{"formula": "Rh2InGa2", "sg": "P4/mbm", "xc": "r²SCAN", "electron occupation of the 4s subshell per gallium atom": 1.0, "occupied Ga 4s band centre relative to E_F [eV]": -7.44, "electron occupation of the 4p subshell per gallium atom": 2.0, "occupied Ga 4p band centre relative to E_F [eV]": -4.23}
{"formula": "FrIrTeO6", "sg": "Imma, orthorhombic", "xc": "r²SCAN", "electron occupation of the 5d subshell per iridium atom": 6.3, "occupied Ir 5d band center relative to the valence band maximum [eV]": -4.33, "electron occupation of the 5s subshell per tellurium atom": 0.7, "occupied Te 5s band center relative to the valence band maximum [eV]": -10.77, "electron occupation of the 5p subshell per tellurium atom": 1.3, "occupied Te 5p band center relative to the valence band maximum [eV]": -6.80}
{"formula": "BiHgN", "sg": "C2/m, monoclinic", "xc": "r²SCAN+rVV10", "electron occupation of the 2p subshell per nitrogen atom": 3.1, "occupied N 2p band centre relative to E_F [eV]": -8.18}
{"formula": "La3SI7", "sg": "P3m1", "xc": "r²SCAN+rVV10", "electron occupation of the 5d subshell per lanthanum atom": 1.7, "electron occupation of the 4f subshell per lanthanum atom": 0.2, "occupied La 4f band center relative to the valence band maximum [eV]": -0.74, "electron occupation of the 3p subshell per sulfur atom": 4.7, "occupied S 3p band center relative to the valence band maximum [eV]": -1.20, "electron occupation of the 5p subshell per iodine atom": 5.3}
{"formula": "LaCu2Zn", "sg": "P6_3/mmc, hexagonal", "xc": "r²SCAN", "electron occupation of the 5d subshell per lanthanum atom": 2.5, "occupied La 5d band centre relative to E_F [eV]": -2.09, "electron occupation of the 4f subshell per lanthanum atom": 0.2, "occupied La 4f band centre relative to E_F [eV]": -1.87, "electron occupation of the 3d subshell per copper atom": 9.7, "occupied Cu 3d band centre relative to E_F [eV]": -3.29}
{"formula": "CuPtS2", "sg": "Pmna, orthorhombic", "xc": "r²SCAN", "electron occupation of the 3d subshell per copper atom": 9.5, "occupied Cu 3d band centre relative to E_F [eV]": -2.97, "electron occupation of the 5d subshell per platinum atom": 8.7, "occupied Pt 5d band centre relative to E_F [eV]": -3.12, "electron occupation of the 3p subshell per sulfur atom": 4.6, "occupied S 3p band centre relative to E_F [eV]": -4.47}
{"formula": "HfZr2Ni3PdAs4", "sg": "Pm, monoclinic", "xc": "r²SCAN", "electron occupation of the 4d subshell per palladium atom": 9.2, "occupied Pd 4d band centre relative to E_F [eV]": -3.88, "electron occupation of the 4s subshell per arsenic atom": 1.5, "occupied As 4s band centre relative to E_F [eV]": -12.16, "electron occupation of the 4p subshell per arsenic atom": 3.8, "occupied As 4p band centre relative to E_F [eV]": -4.32}
{"formula": "Rh5Cu", "sg": "Cm, monoclinic", "xc": "r²SCAN", "electron occupation of the 4d subshell per rhodium atom": 8.2, "occupied Rh 4d band centre relative to E_F [eV]": -3.08, "electron occupation of the 3d subshell per copper atom": 9.7, "occupied Cu 3d band centre relative to E_F [eV]": -2.64}